{"formula": "Ba3Ti4O9", "sg": "R-3m, No. 166", "case": "Na-for-Ba substitution (12-fold site), substituted fraction x = 1/6", "xc": "r2SCAN", "density of states within about 0.4 eV of the Fermi level [states/eV per atom]": 0.279, "spin polarisation near the Fermi level [%]": 74.04, "net spin moment of the cell [μB]": 6.99, "largest spin moment on one atom [μB]": 0.663}
{"formula": "Li2WPd9", "sg": "P4/mmm, No. 123", "xc": "HISS", "density of states within about 0.4 eV of the Fermi level [states/eV per atom]": 0.440}
{"formula": "Au2Ag2In", "sg": "R3m, No. 160", "case": "neutral antisite Au on the Ag sublattice (next to 9 Ag and 3 Au), calculated in a cell of 35 atoms", "xc": "r2SCAN", "density of states within about 0.4 eV of the Fermi level [states/eV per atom]": 0.306}
{"formula": "Mg6Sn5Bi", "sg": "C2/m, No. 12", "case": "neutral missing Mg atom (next to 2 Bi, 4 Mg and 6 Sn), calculated in a cell of 24 atoms", "xc": "PBEsol", "density of states within about 0.4 eV of the Fermi level [states/eV per atom]": 0.415}
{"formula": "ordered Sr0.5Ca0.5PdP", "sg": "Pmm2, No. 25", "xc": "HISS", "density of states within about 0.4 eV of the Fermi level [states/eV per atom]": 0.344}
{"formula": "Ti2InN MAX phase", "case": "Pd-for-In substitution, substituted fraction x = 1/8", "xc": "r2SCAN", "density of states within about 0.4 eV of the Fermi level [states/eV per atom]": 0.493}
{"formula": "InAl5N5As", "sg": "P3m1, No. 156", "case": "neutral missing Al atom (site 4 of 5), calculated in a cell of 36 atoms", "xc": "LDA", "density of states within about 0.4 eV of the Fermi level [states/eV per atom]": 0.084}
{"formula": "6R-TaS2", "sg": "R3m", "xc": "r²SCAN+SOC", "density of states within about 0.4 eV of the Fermi level [states/eV per atom]": 0.495}
{"formula": "Hf2Ge", "sg": "I4/mcm", "xc": "WC", "density of states within about 0.4 eV of the Fermi level [states/eV per atom]": 0.489}
{"formula": "Sc3Si5", "sg": "P-62m, No. 189", "xc": "PBEsol+SOC", "density of states within about 0.4 eV of the Fermi level [states/eV per atom]": 0.356}
{"formula": "Ti8C4N3O", "sg": "R-3m, No. 166", "xc": "SCAN", "density of states within about 0.4 eV of the Fermi level [states/eV per atom]": 0.326}
{"formula": "LaRu2Ga2B", "sg": "P4/mmm", "case": "Sn substituting for Ga, 1 in 8", "xc": "HSE06", "density of states within about 0.4 eV of the Fermi level [states/eV per atom]": 0.237}
{"formula": "Ta3W2N5", "sg": "P-6m2, No. 187", "case": "neutral missing Ta atom (site 1 of 2), calculated in a cell of 40 atoms", "xc": "OFR2", "density of states within about 0.4 eV of the Fermi level [states/eV per atom]": 0.319}
{"formula": "SrZn3Ga9", "sg": "C2/m, No. 12", "case": "Si-for-Ga substitution (site 1 of 5), Si doping level: 11.1%", "xc": "HISS", "density of states within about 0.4 eV of the Fermi level [states/eV per atom]": 0.289}
{"formula": "SnPtSe4", "sg": "P-3m1", "xc": "SCAN+rVV10", "density of states within about 0.4 eV of the Fermi level [states/eV per atom]": 0.159}
{"formula": "Ba4Mg2RhCu", "sg": "P-6m2, No. 187", "case": "neutral missing Cu atom, calculated in a cell of 32 atoms", "xc": "r2SCAN", "density of states within about 0.4 eV of the Fermi level [states/eV per atom]": 0.855}
{"formula": "Ba8Mg", "sg": "I4/mmm, No. 139", "xc": "PBEsol", "density of states within about 0.4 eV of the Fermi level [states/eV per atom]": 1.415}
{"formula": "Fe2CoPt7Ni4", "sg": "P4mm, No. 99", "xc": "HSE06", "remark": "doubtful: the cell isn't fully relaxed", "density of states within about 0.4 eV of the Fermi level [states/eV per atom]": 0.372, "spin polarisation near the Fermi level [%]": -43.58, "largest spin moment on one atom [μB]": 3.558}
{"formula": "CoPd3", "sg": "P6_3/mmc, No. 194", "xc": "r²SCAN-L", "density of states within about 0.4 eV of the Fermi level [states/eV per atom]": 1.197, "spin polarisation near the Fermi level [%]": -61.02, "largest spin moment on one atom [μB]": 2.133, "expt.": "CoPd3 (phase not stated): ordered moment 1.92 μB (for Co, neutron diffraction)"}
{"formula": "Pt2Te3", "sg": "C2/m, No. 12", "xc": "r2SCAN", "density of states within about 0.4 eV of the Fermi level [states/eV per atom]": 0.317}
{"formula": "Ti2S3", "sg": "P-31c", "xc": "r2SCAN", "density of states within about 0.4 eV of the Fermi level [states/eV per atom]": 0.551}
{"formula": "V13Cr3", "sg": "Amm2, No. 38", "case": "neutral missing vanadium atom (site 5 of 7), calculated in a cell of 32 atoms", "xc": "LDA", "density of states within about 0.4 eV of the Fermi level [states/eV per atom]": 1.350}
{"formula": "Zr3Ge", "sg": "P1", "case": "neutral Zr vacancy (4-fold site), 32-atom cell", "xc": "PBEsol", "density of states within about 0.4 eV of the Fermi level [states/eV per atom]": 1.014}
{"formula": "LaIrSiP", "sg": "P4/nmm", "case": "neutral P vacancy, 32-atom cell", "xc": "LDA", "density of states within about 0.4 eV of the Fermi level [states/eV per atom]": 0.383}